DFT results

DFT (r2SCAN) predicts that the interface between NiAs2 and H-terminated diamond(110) has an interfacial energy γ of 0.07 J/m2.
r2SCAN with hybrid band edges predicts that a GaN channel with a La0.6Al0.4O1.09N0.27 dielectric (remark: a learned potential made the glass) has a VBM of GaN relative to La0.6Al0.4O1.09N0.27 of -0.517 eV.
r2SCAN+rVV10 with HSE06 band edges predicts that a P4/mmm Ca3BN3(110)/R-3c AlF3(0001) heterostructure has a VBM of Ca3BN3 relative to AlF3 of 7.27 eV and a CBM of Ca3BN3 relative to AlF3 of -2.18 eV.
DFT (r2SCAN) predicts that Mo3Zn deposited on ZrO2 (remark: a learned potential made the glass) has a work function of the metal surface exposed by separating the interface of 4.050 eV and a work per unit area to separate the interface without relaxation of 2.040 J/m2.
DFT (r2SCAN) predicts that Cu3Be deposited on SiO2 (remark: a learned potential made the glass) has an effective work function of the metal on the dielectric of 4.065 eV, a work function of the metal surface exposed by separating the interface of 4.296 eV and a work per unit area to separate the interface without relaxation of 0.523 J/m2.
DFT (r2SCAN) predicts that the interface between In and BP(001) has an interfacial energy γ of 0.93 J/m2.
r2SCAN+rVV10 with dielectric-dependent hybrid r2SCAN band edges gives a P-4m2 HgCdTe2(100) [zincblende (110)]/P-4m2 CdZnTe2(100) [zincblende (110)] heterostructure, lattice match 3 (remark: not checked against measurements) a VBM of HgCdTe2 relative to CdZnTe2 of 0.24 eV and a CBM of HgCdTe2 relative to CdZnTe2 of -1.07 eV.
r2SCAN with hybrid band edges predicts that amorphous B0.5Si0.5O0.7N0.7 on 4H-SiC (remark: a learned potential made the glass; this method failed a lab check: barrier for electrons) has a CBM of B0.5Si0.5O0.7N0.7 relative to 4H-SiC of 2.837 eV.
r2SCAN+rVV10 with HSE06 band edges gives a R-3m GaGeTe(0001)/Cmcm Ta3N5(001) heterostructure a VBM of GaGeTe relative to Ta3N5 of 0.40 eV and a CBM of GaGeTe relative to Ta3N5 of -1.03 eV.
r2SCAN with HSE06 band edges predicts that Os3Al deposited on HfO2 (remark: a learned potential made the glass; doubtful) has a Schottky barrier height for holes of 3.829 eV.
r2SCAN+rVV10 predicts that P4/mmm NbRu(101) on Fd-3m YIr2(110) has an ideal work of separation (W_sep) of 4.47 J/m2, a d_min (film–substrate) of 2.52 Å and a V_CPD of -0.11 eV.
HSE06 + SOC gives the In0.375Al0.625As–In0.5Ga0.5As0.375P0.625 heterointerface, strained to InP (001) a CBM of In0.5Ga0.5As0.375P0.625 relative to In0.375Al0.625As of -0.379 eV, a VBM of In0.375Al0.625As relative to In0.5Ga0.5As0.375P0.625 of -0.131 eV, a computed band gap Eg of In0.375Al0.625As of 1.611 eV and a computed band gap Eg of In0.5Ga0.5As0.375P0.625 of 1.100 eV.